First-principles data

InGa2Al2As5 (space group Imm2), (010)-oriented surface, 8.1 Å film by PET-OMAD-S (machine-learned potential) → E_surf 0.65 J/m²